## Ni3Sn-type Ni3In, (10-10)-oriented surface, 9.1 Å slab
PBEsol+DMFT results
largest lasting moment of a d shell in the paramagnet: 0.385 μB
largest instantaneous moment of a d shell: 1.025 μB
mass enhancement of the quasiparticles: 2.046

## Rh2NiAl4 (R-3m)
PBEsol+DMFT results
largest lasting moment of a d shell in the paramagnet: 0.025 μB
largest instantaneous moment of a d shell: 1.077 μB
mass enhancement of the quasiparticles: 1.078